First-principles data

(001) orthorhombic LuLaO₃ surface, t_film = 8.7 Å
functional: GGA-PBE
mean distance to the nearest neighbour: 2.206 Å
distance between the film's outermost nuclei: 7.463 Å
shortest distance between two atoms: 2.098 Å

SnPbS2, (110) film, about 12 Å thick ({100} on the underlying cubic axes), with Hg for the outermost Pb
functional: rev-vdW-DF2
mean distance to the nearest neighbour: 2.763 Å
height between the outermost atoms: 9.061 Å
distance from a replaced site to the nearest atom of the rest of the film: 2.874 Å

(010) AlNiCoAs surface (Pmc2₁, orthorhombic), t_film = 11.4 Å
functional: LDA
mean distance to the nearest neighbour: 2.289 Å
distance between the film's outermost nuclei: 10.18 Å
shortest distance between two atoms: 2.229 Å

FeCeSi, film, in (100) orientation,, film thickness ~8 Å, plane indexed on the ordered lattice, Sn replacing the outermost Si atoms
functional: GGA-PBEsol
mean distance to the nearest neighbour: 2.454 Å
height between the outermost atoms: 6.950 Å
distance from a replaced site to the nearest atom of the rest of the film: 2.573 Å

(100) SnHfSr₂O₆ surface (I4/m, tetragonal), t_film = 5.6 Å
functional: LDA
mean distance to the nearest neighbour: 2.061 Å
distance between the film's outermost nuclei: 4.825 Å
shortest distance between two atoms: 1.892 Å

RuTi, (110) film, about 9 Å thick, with Nb for the outermost Ti
functional: GGA-PBE
mean distance to the nearest neighbour: 2.616 Å
height between the outermost atoms: 6.797 Å
distance from a replaced site to the nearest atom of the rest of the film: 2.679 Å

VCoSi (Pnma), (100) surface, 11.9 Å film
functional: GGA-PBE
mean distance to the nearest neighbour: 2.338 Å
distance between the film's outermost nuclei: 11.72 Å
shortest distance between two atoms: 2.244 Å

WTaSe₄ (C2/m, monoclinic), 2D form, 1-layer
functional: PBE+D3(BJ)
mean distance to the nearest neighbour: 2.558 Å
height between the outermost atoms: 3.407 Å
lattice constant a: 3.366 Å
lattice constant b: 5.843 Å

wurtzite GaSb (P63mc), (11-20) surface, 8.6 Å film
functional: GGA-PBEsol
mean distance to the nearest neighbour: 2.623 Å
distance between the film's outermost nuclei: 6.947 Å
shortest distance between two atoms: 2.606 Å

(001) epsilon-FeSi-type NiSi surface, t_film = 8.9 Å
functional: r²SCAN
mean distance to the nearest neighbour: 2.309 Å
distance between the film's outermost nuclei: 7.628 Å
shortest distance between two atoms: 2.258 Å

In₂PBr (Pmn2₁, orthorhombic), 2D form, 2 ML
functional: PBE+D3(BJ)
mean distance to the nearest neighbour: 2.664 Å
height between the outermost atoms: 20.59 Å
mean spacing of the layers: 11.10 Å

BiSbSe₂I₂ (Pmc2₁, orthorhombic), 2D form, 1-layer
functional: PBE+D3(BJ)
mean distance to the nearest neighbour: 2.846 Å
height between the outermost atoms: 11.70 Å
lattice constant a: 4.182 Å
lattice constant b: 8.835 Å

(001) B1 YAs surface, t_film = 17.2 Å
functional: r²SCAN
mean distance to the nearest neighbour: 2.882 Å
distance between the film's outermost nuclei: 14.67 Å
shortest distance between two atoms: 2.823 Å

(010) ordered Cd₀.₇₅Zn₀.₂₅Se₀.₅Te₀.₅ surface (Cm, monoclinic), t_film = 6.6 Å
functional: GGA-PBE
mean distance to the nearest neighbour: 2.608 Å
distance between the film's outermost nuclei: 5.076 Å
shortest distance between two atoms: 2.425 Å

(101̄0) Al₂Ti₄CN surface (P3̄m1, trigonal), t_film = 5.3 Å
functional: GGA-PBE
mean distance to the nearest neighbour: 2.218 Å
distance between the film's outermost nuclei: 5.889 Å
shortest distance between two atoms: 2.013 Å

Ru2PtNi (P4mm), (110) surface, 7.6 Å film
functional: GGA-PBE
mean distance to the nearest neighbour: 2.539 Å
distance between the film's outermost nuclei: 5.724 Å
shortest distance between two atoms: 2.506 Å

(001) Ti₃CN₂ surface (Immm, orthorhombic), t_film = 13.5 Å
functional: GGA-PBEsol
mean distance to the nearest neighbour: 2.069 Å
distance between the film's outermost nuclei: 11.87 Å
shortest distance between two atoms: 2.005 Å

(112̄0) SnCdP₂ surface (R3m, rhombohedral), t_film = 4.2 Å
functional: GGA-PBE
mean distance to the nearest neighbour: 2.478 Å
distance between the film's outermost nuclei: 2.935 Å
shortest distance between two atoms: 2.453 Å

(100) polar orthorhombic HfO₂ surface (Pca2₁, orthorhombic), t_film = 7.9 Å
functional: GGA-PBE
mean distance to the nearest neighbour: 2.014 Å
distance between the film's outermost nuclei: 7.419 Å
shortest distance between two atoms: 1.979 Å

Y2GeI2 (R-3m), sheet, 2 layers
functional: PBE+D3(BJ)
mean distance to the nearest neighbour: 2.979 Å
height between the outermost atoms: 17.59 Å
mean spacing of the layers: 10.48 Å

sylvite (KCl), (001) face, t_film = 12.5 Å
functional: GGA-PBEsol
mean distance to the nearest neighbour: 3.102 Å
distance between the film's outermost nuclei: 9.377 Å
shortest distance between two atoms: 3.091 Å

(110) InYN₂ surface (P4/mmm, tetragonal), t_film = 9.5 Å
functional: GGA-PBEsol
mean distance to the nearest neighbour: 2.314 Å
distance between the film's outermost nuclei: 7.173 Å
shortest distance between two atoms: 2.280 Å

molybdomenite (PbSeO₃), 2D form, 1-layer
functional: rVV10
mean distance to the nearest neighbour: 1.859 Å
height between the outermost atoms: 2.703 Å
lattice constant a: 5.970 Å
lattice constant b: 6.839 Å

Hf2WTiC4 (C2/m), (010) surface, 6.4 Å film
functional: GGA-PBE
mean distance to the nearest neighbour: 2.078 Å
distance between the film's outermost nuclei: 4.767 Å
shortest distance between two atoms: 1.993 Å